DFT results

F diffusion along the coincidence interface of W(001) with TiN(001), coincidence-site match of 8:9 surface cells, θ = 45°, TiN strain -0.2%, -0.2%; DFT (r2SCAN) (remark: this method missed its lab check; an idealized interface); E_m of the F–vacancy complex on W sites, ∥ [010] 3.54 eV; E_m of the F–vacancy complex on W sites, ∥ [-100] 3.54 eV; diffusion barrier of interstitial F along [010] 2.21 eV; diffusion barrier of interstitial F along [-100] 2.21 eV